Calculated properties

| Compound | Space group | System | Method | Result |
|---|---|---|---|---|
| TlLuP2S6 | P2_1 | - | r2SCAN meta-GGA | electron density of states mass 1.4 m_e; effective density of conduction states at 300 K 4.1e+19 per cm³; distance to the next conduction band 0.37 eV; hole mass 1.5 m_e; hole density of states mass 2.7 m_e; effective density of valence states at 300 K 1.1e+20 per cm³ |
| Hf4C2Se | R-3m | - | r2SCAN meta-GGA | absorption of a small sphere in water (400 to 700 nm) 17 μm²/μm³; absorption of a small sphere in water (700 to 1350 nm) 4.3 μm²/μm³ |
| NH4NaPO3F·H2O | Pc | - | r2SCAN + spin-orbit coupling | valence spin splitting 0.00 meV; conduction spin splitting 0.00 meV |
| C12H8AgN3O3S | P-1 | - | r2SCAN+rVV10 | elastic constant (C44) 9.1 GPa; elastic constant (C55) 7.8 GPa; elastic constant (C66) 4.7 GPa; elastic constant (C14) 1.6 GPa; elastic constant (C15) 1.4 GPa; elastic constant (C16) 0.1 GPa |
| Cu2Si | Cmmm | - | r2SCAN meta-GGA | reflectance (450 nm) 55 %; reflectance (550 nm) 62 %; reflectance (633 nm) 69 %; reflectance (650 nm) 70 % |
| BaSr2Ag6 | P6/mmm | - | r2SCAN meta-GGA | electrons per atom (filled shells, Ba 5p) 6.0; band centre from the Fermi level (filled shells, Ba 5p) -14.06 eV; electrons per atom (filled shells, Ag 4d) 9.9; band centre from the Fermi level (filled shells, Ag 4d) -4.92 eV |
| ZrPt6Cd | P4/mmm | - | r2SCAN meta-GGA | interband ε2 (3 eV) 17; interband ε2 (5 eV) 8.7 |
| KCuVCl5 | C2/c | - | r2SCAN+U | effective density of valence states at 300 K 3.3e+19 per cm³; distance to the next valence band of its spin 0.09 eV; distance to the valence top of the other spin 0.27 eV |
| Ba2GaBiSb | Pmmn | - | r2SCAN+rVV10 | bulk modulus 30 GPa |
| HfTiMn2 | P4/mmm | - | r2SCAN meta-GGA | field gradient Vzz (Hf) -11.3 ×10²¹ V/m²; field gradient's asymmetry (Hf) 0.00; quadrupole coupling size (Hf) 917 MHz; highest NQR line (Hf) 197 MHz; field gradient Vzz (Ti) 1.32 ×10²¹ V/m²; field gradient's asymmetry (Ti) 0.00 |
| ScHfSnC | P-3m1 | Sn-119 Moessbauer spectrometry | r2SCAN meta-GGA | isomer shift against CaSnO3 or SnO2 (Sn) 2.13 mm/s; quadrupole splitting (Sn) 2.69 mm/s; field gradient Vzz (Sn) -32.5 ×10²¹ V/m²; field gradient's asymmetry (Sn) 0.00 |
| AgHgAlF6 | P-31c | - | r2SCAN meta-GGA | hole mass (in the ab plane) 8.6 m_e; hole mass (along c) 7.4 m_e |